Calculated properties

Hf2VCN2 (Imm2, No. 44), (010) surface plane, 6.6 Å slab
functional: r2SCAN+rVV10
remark: doubtful
work function: 2.97 eV

LiMgPdSn-type VFeCoAl, (110) surface plane, 6.0 Å slab
functional: DFT (r2SCAN)
remark: doubtful: it includes the strain energy of another functional's geometry
surface energy: 2.56 J/m2

α-quartz germanium dioxide (P3221, No. 154), (0001) surface plane, 9.6 Å slab
functional: optB88-vdW
electron affinity: 5.13 eV

ordered Ge0.5Si2.5N4 (I-4, No. 82), neutral vacant N site (Va_N) (next to 3 Si), 28-atom supercell, referenced to the pure elements
functional: AM05
remark: doubtful: it includes the strain energy of another functional's geometry
formation energy: 5.37 eV

LiMnPO4 (lithium manganese phosphate) (I-4, No. 82), Co replacing Mn (Co_Mn), 1-in-5 replacement
functional: DFT (PBEsol)
lattice constant a: 4.814 Å
lattice constant c: 7.415 Å
mean distance from the doped site to its 4 nearest neighbours: 1.963 Å
change in volume per atom: -0.977 %

CsNC (Amm2, No. 38), (010) surface plane, 8.6 Å slab
functional: DFT (LDA)
remark: doubtful: it includes the strain energy of another functional's geometry
surface energy: 0.20 J/m2

MnP-type platinum monogermanide (Pnma, No. 62), (001) surface plane, 9.1 Å slab
functional: DFT (PBEsol)
work function: 4.73 eV

TiNbN2 (P3m1, No. 156), (11-20) surface plane, 8.0 Å slab
functional: DFT (PBEsol)
density of states within about 0.2 eV of the Fermi level: 0.615 states/eV per atom